DFT results

hydrogen interstitial (H_i) in amorphous In-Hf oxide with In:Hf = 5:1 by DD-PBE0 (remark: a learned potential made the glass; not checked against measurements; some of its traps are shallow in r2SCAN, and may ionise in a larger cell) → standard deviation over sites of the energy as a hydroxyl beside two trapped electrons less that as a hydride (charge -1) 0.40 eV
H interstitial in amorphous SnO2 by DFT-r2SCAN (remark: a learned potential made the glass; not checked against measurements; some of its traps are shallow in r2SCAN, and may ionise in a larger cell) → standard deviation over sites of the energy as a hydroxyl beside two trapped electrons less that as a hydride (charge -1) 0.45 eV
hydrogen interstitial (H_i) in amorphous In-W oxide with In:W = 5:1 by DFT-HSE06 (remark: a learned potential made the glass; not checked against measurements) → standard deviation over sites of the energy as a hydroxyl beside two trapped electrons less that as a hydride (charge -1) 0.45 eV